Simulation summary

GaIn2Te2Se (space group #107) was studied in PBEsol, where its density of states within about 0.2 eV of the Fermi level equals 0.467 states/eV per atom. ScMn3S4 (space group Pm-3m) was studied in PBEsol (remark: not the ground state), where its volume equals 16 Å³ per atom. In5PAs4 (space group Imm2) was studied in PBEsol, where its bulk modulus equals 59 GPa. Pd6YSb (space group #123) was studied in r2SCAN, where its density of states within about 0.4 eV of the Fermi level equals 0.434 states/eV per atom. Within HSE06, the CuAgSb(0 0 1) surface (space group #129) (film thickness 12.6 Å) (remark: doubtful: it includes the strain energy of another functional's geometry) is found to have a surface energy of 0.5 J/m². Hg2SeTe (space group Pmn21) was studied in PET-OMAD-S+D3(BJ) (machine-learned potential), where its volume equals 30 Å³ per atom. Y8SbAs3Te4 (space group #166) was studied in PBEsol, where its density of states within about 0.4 eV of the Fermi level equals 0.365 states/eV per atom. V_{W}^0 in WZnF6 (space group #148) (32-atom simulation cell, with respect to the elemental phases) was studied in WC, where its defect formation energy equals 2.6 eV. V_{Si}^0 (site 1 of 3) in Mg3GeSi4N8 (space group #5) (32-atom simulation cell, with respect to the elemental phases) was studied in LDA (remark: doubtful: it includes the strain energy of another functional's geometry), where its defect formation energy equals 6.0 eV. Within MACE-MPA-0 (machine-learned potential), Cu_{Ag} in AgAuK2O4 (space group #6) (on 1 of 4 sublattice sites) is found to have a substitution energy of -1.2 eV. Within HSE06, Pt substituting for Rh in MgTiIrRh (space group F-43m) (1 in 8) is found to have a density of states within about 0.4 eV of the Fermi level of 0.249 states/eV per atom. Within HISS, the Cs2GeCl5Br(1 0 0) surface (space group #107) (film thickness 3.7 Å) (remark: doubtful: it includes the strain energy of another functional's geometry) is found to have a surface energy of 0.1 J/m². Within PBEsol, the (101) surface of Ba9In4 (space group I4/m) (5.4 Å film) is found to have a density of states within about 0.2 eV of the Fermi level of 0.985 states/eV per atom. the AlZr4As(1 0 1) surface (space group #124) (film thickness 8.4 Å) was studied in HSE06, where its work function equals 3.5 eV. Within SevenNet-0 (machine-learned potential), Ga5MgO8 (space group #216) is found to have an energy of formation of -1.9 eV per atom. Within WC, Zn2SrCs2Se4 (space group #12) is found to have a mean electron mass of 0.21 electron masses. Within PBEsol, the (100) surface of Mn3Pd7 (space group C2/m) (13.6 Å film) (remark: not the ground state) is found to have a mean distance to the nearest neighbour of 2.633 Å, a distance between the film's outermost nuclei of 12.04 Å and a shortest distance between two atoms of 2.580 Å. Pb_{Sn} (next to 4 S and 2 Se) in a sheet of Sn2HfS3Se3 (16.7% Pb doping) was studied in LDA, where its ionization potential equals 6.2 eV. The (010) surface of LaPdCuSn2 (space group P21/m) (13.4 Å film) was studied in r2SCAN, where its mean distance to the nearest neighbour equals 2.750 Å, its distance between the film's outermost nuclei equals 11.83 Å and its shortest distance between two atoms equals 2.564 Å. Cr3C (space group Pnma) was studied in MGGAC, where its density of states within about 0.4 eV of the Fermi level equals 0.763 states/eV per atom. Within HSE12, CoCrB (space group #69) is found to have a net moment of 0.7 μB per atom. Ti_{Ta} in ordered Ta0.5Nb0.5W (space group #123) (on 1 of 8 sublattice sites) was studied in PBEsol, where its density of states within about 0.4 eV of the Fermi level equals 0.771 states/eV per atom. Within r2SCAN, Al7In6 (space group #166) is found to have a lowest optical phonon at the zone centre (negative if imaginary) of 22.49 cm⁻¹. Within MACE-MPA-0 (machine-learned potential), EuCa3P2Br2 (space group #6) is found to have a bulk modulus of 37 GPa.